We ran DFT-PBEsol on silver as a solute on the (111) face of copper in No. 225 (unreconstructed, with the B step (close-packed, with a triangular microfacet), on the vicinal (332) surface with terraces 11.7 Å wide, one Ag per 7.6 Å of step, with Ag attached to the step as an adatom) (remark: converged only to about 0.04 eV) and found that its change in work function (Φ − Φ_clean) is -0.15 eV.
When atomic hydrogen adsorbed on the (111) surface of platinum in No. 225 (unreconstructed, with the A step (close-packed, with a square microfacet), on the vicinal (557) surface with terraces 13.6 Å wide, one H per 8.3 Å of step, with H in the terrace's middle, in an fcc hollow, bonded to 3 Pt of the terrace) is calculated with DFT-PBEsol (remark: converged only to about 0.04 eV), the change in work function (Φ − Φ_clean) is -0.02 eV.
When adsorbed atomic H on the (0001) surface of Ru in P63/mmc (unreconstructed, with the A step (close-packed, with a square microfacet), on the vicinal (01-19) surface with terraces 10.5 Å wide on average, between A and B steps in turn, one H per 8.1 Å of step, with H in the terrace's middle, in an fcc hollow, bonded to 3 Ru of the terrace) is calculated with DFT-PBEsol (remark: converged only to about 0.04 eV), the change in work function (Φ − Φ_clean) is -0.04 eV.
When cadmium as a solute on the (111) face of nickel in No. 225 (unreconstructed, with the A step (close-packed, with a square microfacet), on the vicinal (557) surface with terraces 12.0 Å wide, one Cd per 7.3 Å of step, with Cd attached to the step as an adatom) is calculated with DFT-PBEsol (remark: converged only to about 0.04 eV), the change in work function (Φ − Φ_clean) is -0.28 eV.
When the solute Cd on the (111) surface of Pd in Fm-3m (unreconstructed, with the A step (close-packed, with a square microfacet), on the vicinal (557) surface with terraces 13.4 Å wide, one Cd per 8.2 Å of step, with Cd attached to the step as an adatom) is calculated with DFT-PBEsol (remark: converged only to about 0.04 eV), the change in work function (Φ − Φ_clean) is -0.22 eV.